amorphous ternary oxide containing gallium and zinc in a mole ratio of 1 to 5, Zn atom (bonded to 4 O; 2.86 Å from the defect) at an O vacancy holding two H (charge 0; as two H on metals; the missing O was bonded to 2 Ga and 1 Zn; nearest metals Ga at 1.7 Å, Zn at 1.9 Å, Ga at 2.9 Å, Zn at 3.4 Å and Zn at 3.6 Å) by LAK on r2SCAN geometries (remark: such values missed their lab check; a learned potential made the glass; includes a lasting rearrangement of the glass) → ⁶⁷Zn quadrupole coupling constant (C_Q) 19.0 MHz
InGaZnO4 (P2/m), Mn on Ga's site, with its cations ordered, in its lowest form at each charge by hybrid DFT (HSE06) (remark: the supercell may bias an open shell's anisotropy; not checked against measurements) → slope of defect formation energy vs. (001) biaxial tensile strain, charge state +1, Fermi level at VBM 32 meV/%, formation energy strain slope, uniaxial tension ∥ [100], q = +1, E_F − E_VBM = 0 29 meV/%
Al2O3(0001) (α phase, clean surface), ordered monolayer of the amine C6H7N (R-NH2 → RNH2*, R = phenyl), 2.56 molecules per nm², 1 per cell by BEEF-vdW on rev-vdW-DF2 geometries (remark: this kind of calculation missed its lab check; such changes were mostly too negative) → coating-induced vacuum level shift without band bending -1.23 eV
bare Co(0001), C atom (bonded to 3 H and C; one of 2 alike) of intact adsorbed acetylacetone (enol), coverage 1.19 per nm² by RPBE ΔSCF on r2SCAN+rVV10 geometries (remark: its lab check passed, but had no case like this) → C 1s core-level binding energy relative to E_F (calibrated against one experimental peak) 284.58 eV
Si2N2O (Cmc21), vacancy of Si next to interstitial H, charge -2, spin 1/2, about C1 symmetry, nucleus: N with 2 Si at 1.69 to 1.70 Å, with the most spin by PBEsol on HSE06 geometries → a_iso(¹⁴N) 31.3 MHz, axial part b of the ¹⁴N hyperfine interaction (A∥ = a_iso + 2b) 29.0 MHz, ¹⁴N quadrupole coupling constant e²qQ/h 3.79 MHz, ∫(ρ↑ − ρ↓) dV over the atom's Voronoi cell 0.622 electrons
α-quartz SiO2(0001) at a coverage of 9.7 F nm⁻², etch step (*O)2SiF2 + FNO(g) → (*O)SiF3 + *ONO (FNO breaking the Si-O back bond), 1.44 nm² cell by r2SCAN+rVV10 → length of the newly formed Si–F bond in the product 1.56 Å, length of the newly formed O–N bond in the product 1.65 Å
NiSi(010) (clean surface, Pnma indexing, b = shortest axis), O atom (bonded to C) of intact adsorbed CO2, coverage 0.89 per nm² by PBEsol ΔSCF on r2SCAN+rVV10 geometries (remark: not checked against measurements; the thin slab distorts; the surface is metastable, as it has a lower form) → chemical shift of the oxygen 1s binding energy relative to oxygen bonded to carbon in CO2 vapour, corrected by adding the work function of the adsorbate-free surface -6.03 eV
free-standing brookite TiO2 nanosheet with (010) faces and 4 cation layers, indexed on a 9.2 × 5.4 × 5.1 Å cell, bare by r2SCAN+rVV10 (remark: the same calculation in HSE06 missed its lab check; the k-mesh can miss a band edge) → bulk-referenced ionization potential (average of the two surfaces) 7.37 eV